Simulation summary

According to rVV10, a sheet of monoclinic GaIn$_{3}$Se$_{3}$S [No. 6] (1 layer thick) has an electron effective mass m* of 0.18 m_e.
At the hybrid DFT (HSE06) level, trigonal GaRaAs [No. 156] shows an electron effective mass m* of 0.33 m_e.
At the optB86b-vdW level, orthorhombic PbCaGeO$_{4}$ [No. 43] shows an electron effective mass m* of 1.03 m_e.
According to HISS, a sheet of orthorhombic gallium sesquisulfide (Ga$_{2}$S$_{3}$) [No. 36] (layer count 2) (remark: doubtful) has an electron effective mass m* of 0.55 m_e.
At the DFT (r2SCAN) level, monoclinic Ga$_{2}$Li$_{2}$SeS$_{3}$ [No. 5] shows an electron effective mass m* of 0.35 m_e.
According to PBEsol+D3(BJ), tetragonal Na$_{5}$HCl$_{4}$ [No. 139] has an electron effective mass m* of 0.41 m_e.
At the r2SCAN+D4 level, monoclinic As$_{2}$Te$_{2}$S [No. 12] (remark: doubtful: the gap is so narrow that the bands may be inverted) shows an electron effective mass m* of 0.21 m_e.
According to MS0, monoclinic Al$_{4}$Se$_{3}$STe$_{2}$ [No. 8] has an electron effective mass m* of 0.44 m_e.
At the PBEsol+U level, tetragonal CuAsO$_{4}$ [No. 109] (remark: doubtful: the gap is so narrow that the bands may be inverted) shows an electron effective mass m* of 1.16 m_e.
According to DFT (r2SCAN), triclinic SnCd$_{2}$GeP$_{3}$As [No. 1] has an electron effective mass m* of 0.06 m_e.
According to HLE16, RbAgH2Br4 [I222] has an electron effective mass m* of 0.57 m_e.
At the DFT (PBEsol) level, tetragonal Al$_{3}$ScAs$_{4}$S$_{16}$ [No. 82] shows an electron effective mass m* of 0.63 m_e.
According to r2SCAN+D3(BJ), a sheet of TiS3 [Cmcm] (2 layers) has an electron effective mass m* of 0.63 m_e.
According to DFT (r2SCAN), rhombohedral BZO (BaZrO$_{3}$) [No. 148] has an electron effective mass m* of 0.55 m_e.
According to DFT (r2SCAN), B3AlNAsP2 [Pm] has an electron effective mass m* of 0.39 m_e.
At the TPSS level, cubic AgBC$_{4}$P$_{4}$ [No. 215] shows an electron effective mass m* of 1.94 m_e.